Simulation summary

Within DFT-PBEsol, AgGaTe2 (P-4m2) (remark: without LO-TO splitting) is found to have a top optical phonon of 215 cm⁻¹.

Within DFT-r2SCAN, Al6WMoTi4 (C2/m, No. 12) is found to have a density of states within about 0.4 eV of the Fermi level of 0.584 states/eV per atom, a highest zone-centre vibration of the computed cell of 363.6 cm⁻¹ and an energy of mixing from Ti2MoAl3 and Ti2WAl3 in the Cmmm structure of 0.515 meV/atom.

Within DFT (LDA), rock-salt indium mononitride (Fm-3m, No. 225) (shear strain of +4.5% between the [110] and [001] directions) is found to have a density of states within about 0.2 eV of the Fermi level of 0.022 states/eV per atom.

Within rVV10, TiNI (titanium nitride iodide) (P4/nmm, No. 129) is found to have a lowest optical phonon at the zone centre (negative if imaginary) of -66.23 cm⁻¹.

Within HISS, MgCa4Te4S (Immm, No. 71) is found to have a volume of 29.5 Å³ per atom.

ScInN2 (Amm2) was studied in DFT-PBEsol, where its transverse speed of sound in a polycrystal equals 4.273 km/s and its elastic Debye temperature equals 618.5 K.

Within DFT (LDA), TiAg2BeS4 (I-42m, No. 121) is found to have a lowest optical phonon at the zone centre (negative if imaginary) of 47.20 cm⁻¹.

InTi2C (R3m, No. 160) was studied in DFT-r2SCAN, where its lowest optical phonon at the zone centre (negative if imaginary) equals 92.68 cm⁻¹.

Within DFT-PBEsol, Al2Ga4InP7 (R3m, No. 160) (remark: doubtful) is found to have a static permittivity of 12.3.

GaSnNaF6 (P312, No. 149) was studied in mBEEF, where its mean electron mass equals 0.68 electron masses.

Within DFT-HSE06, Al4In2N3As3 (P3m1, No. 156) is found to have a bulk modulus of 99 GPa.

PdTa (P4/nmm, No. 129) was studied in AM05, where its density of states within about 0.2 eV of the Fermi level equals 0.543 states/eV per atom and its mean Fermi velocity equals 4.497 10⁵ m/s.

Within PET-OMat-S (machine-learned potential), CaMg3As2N6 (P1) is found to have a shear modulus (Hill average) of 61.75 GPa, a Young's modulus (Hill average) of 157.8 GPa, a highest zone-centre vibration of the computed cell of 823.0 cm⁻¹, an energy of mixing from Mg2AsN3 and Ca2AsN3 in the Cmc21 structure of 15.53 meV/atom, a Poisson's ratio (Hill average) of 0.278 and a longitudinal speed of sound in a polycrystal of 7.417 km/s.

GaCu2Pt (P4/mmm, No. 123) was studied in MACE-MPA-0 (machine-learned potential) (remark: without LO-TO splitting), where its top optical phonon equals 195 cm⁻¹.

ordered Zn0.8Hg0.2O (I4/m, No. 87) was studied in SevenNet-0 (machine-learned potential), where its energy of formation equals -1.05 eV per atom.

Within DFT-PBEsol, PbSn2SiO8 (C2/m, No. 12) is found to have a volume of 11.3 Å³ per atom.

Cs2Al2Se3S (Pm) was studied in DFT-PBEsol, where its static permittivity equals 7.8.

Within DFT-HSE06, Sn2GeSi (Pmm2) (+1.5% biaxial strain in the (001) plane, other dimensions held) is found to have an energy relative to the unstrained cell of 5.061 meV/atom and a mean in-plane stress, positive in tension of 1.883 GPa.

Within DFT-PBEsol, Ta3TiC2 (P-3m1) is found to have a computed band gap of 0.00 eV.

Within HISS+SOC, beta-AuSe (C2/m) (+1.5% uniaxial strain along [001]) (remark: doubtful) is found to have a computed band gap of 0.43 eV. In the lab, unstrained AuSe (β, C2/m) shows a band gap of 0.7 eV (bulk).

Within DFT-PBEsol, Hg2Cd2MgS5 (Imm2, No. 44) (remark: without LO-TO splitting) is found to have a top optical phonon of 348 cm⁻¹.

PtLaP (P6_3/mmc, No. 194) was studied in LDA (VWN), where its density of states within about 0.2 eV of the Fermi level equals 0.395 states/eV per atom.

body-centered cubic columbium (+2% biaxial strain parallel to (001)) was studied in DFT-r2SCAN, where its density equals 8.438 g/cm³, its mean distance to the nearest neighbour equals 2.876 Å, its shortest distance from Nb to its first shell of neighbours equals 2.876 Å, its longest distance from Nb to its first shell of neighbours equals 2.876 Å and its strain normal to the (001) plane equals -2.381 %. Experimentally, unstrained Nb (cubic, Im-3m) has a density of 8.57 g/cm³ (298 K).

Sn8AuCuNi2 (I4/mmm, No. 139) was studied in LDA (VWN), where its density of states within about 0.4 eV of the Fermi level equals 0.446 states/eV per atom.